the aqueous reaction CH3COOH + Si(NH2)3(NHSiH3) → Si(NH2)3(OC(O)(CH3)) + SiH3(NH2), undissociated molecules at 1 mol/L in pure water, no explicit solvent by PBE0-D3(BJ)/SMD//B3LYP-D4 (remark: checked against only a few measurements) => Gibbs energy of reaction at 25 °C -22.9 kJ/mol
the aqueous cleavage of the Ti-O bond of Ti(OH)2F-OTi(OH)3 (a cluster model of TiO2) by F⁻, 3 further explicit waters, etchant at 1 mol/L, a path on which the metal first binds the new group by ωB97M-V/SMD//B3LYP-D4 (remark: this method missed its lab check; the metal has fewer neighbors than in many solids, so may react far more easily than its film; the metal may hold too few waters; ωB97M-V's barriers on metals are below measured ones; forms with a further bridge, which can be much lower, were left out) => Gibbs energy barrier at 25 °C (largest rise from the reactants or any minimum reached first) 46.2 kJ/mol, log10 of the Eyring rate per bond in s⁻¹ (25 °C, 1 mol/L of etchant) 4.7